Computed values

| compound | symmetry | system | functional | result | lab value |
|---|---|---|---|---|---|
| orthorhombic perovskite calcium zirconium trioxide | - | +2.4% biaxial (010) strain at constant perpendicular cell length | r2SCAN | mean in-plane stress, positive in tension 8.751 GPa | - |
| Y3Ni2Zn3 | P-62m | using the Y3Ni2Ag3 cell parameters | PBEsol | density of states within about 0.2 eV of the Fermi level 0.626 states/eV per atom | - |
| chalcopyrite zinc tin antimonide | - | biaxially strained by -2% in the (110) plane | r2SCAN | calculated band gap 0.20 eV | unstrained ZnSnSb2 (chalcopyrite, I-42d): band gap = 0.4 eV (298 K) |
| Pb2ZnReO6 | I4/m | - | OFR2 | density of states within about 0.2 eV of the Fermi level 0.347 states/eV per atom; spin polarisation near the Fermi level 71.02 %; largest spin moment on one atom 0.758 μB | - |
| CeCu2Si2 | I4/mmm | at 12 GPa | PBEsol+D3(BJ) | density of states within about 0.2 eV of the Fermi level 0.847 states/eV per atom | - |
| ordered Cd0.25Zn0.75Se0.75Te0.25 | Ima2 | - | r2SCAN | volume 25.6 Å³/atom | - |
| SnSe2 | P21/c | - | LDA | calculated band gap 1.15 eV | SnSe2 (P-3m1): band gap = 1.0 eV |
| Y2ScBN4 | I-4m2 | - | r2SCAN | median energy of the optical transitions 3.370 eV | - |